DFT results

With GAM, we obtain for RhCuAl2 (P4/mmm, #123) a DOS near E_F (about ±0.2 eV) of 0.338 states/eV per atom and an average Fermi velocity of 6.408 10⁵ m/s.
With r2SCAN, we obtain for In2B2O4SeS (Cm, #8) a formation energy of -1.75 eV per atom.
With vdW-DF2, we obtain for Ti2Ge (P-62m, #189) a DOS near E_F (about ±0.2 eV) of 0.712 states/eV per atom.
With LDA, we obtain for ordered BeS0.2Te0.8 (R3m, #160) (+1% (10-10) biaxial strain) a calculated minimum direct band gap of 1.746 eV.
With r2SCAN, we obtain for BaZn (Pm-3m, #221) a DOS near E_F (about ±0.2 eV) of 0.765 states/eV per atom, an average Fermi velocity of 6.247 10⁵ m/s, an unscreened plasma energy averaged over polarisation directions of 4.968 eV and a product of resistivity and electron mean free path, averaged over directions of 13.63 10⁻¹⁶ Ω m².
With PBEsol, we obtain for Sn3Pb5O12 (P1, #1) (+0.5% (001) biaxial strain) (remark: doubtful) a static k value of 27.7.
With PET-OMat-S (machine-learned potential), we obtain for NiCu2Al3 (P-3m1, #164) a C44 of 41.31 GPa, a Poisson's ratio (Voigt–Reuss–Hill average) of 0.349, a polycrystalline P-wave velocity of 5.765 km/s, a transverse wave speed c_T in a polycrystalline solid of 2.774 km/s and a Debye temperature from elastic constants of 397.7 K.
With PBEsol, we obtain for Sc6O (P-31m) (-1.5% uniaxial strain along [0001]) a volume of 20.0 A^3/atom.
Calculations on MgZn3Se3Te (Amm2, #38) (-1.5% (001) biaxial strain) with PET-OMAD-S (machine-learned potential) yield an E(ε) − E(0) of 2.158 meV per atom and a mean in-plane stress σ_∥ (positive = tensile) of -0.948 GPa.
With r2SCAN, we obtain for ZrAgCu4 (F-43m, #216) a lowest zone-center optical phonon frequency (negative if imaginary) of 118.5 cm⁻¹.
Calculations on WAlS4 (Cmmm) (+1.8% shear strain between [100] and [001]) with r2SCAN yield a calculated energy band gap of 0.00 eV.
With r2SCAN, we obtain for HfTaF6 (Fm-3m, #225) (constrained to the HfVF6 lattice) (remark: doubtful: a missing or small moment may come from starting with too little spin, or none) a calculated energy band gap of 0.00 eV.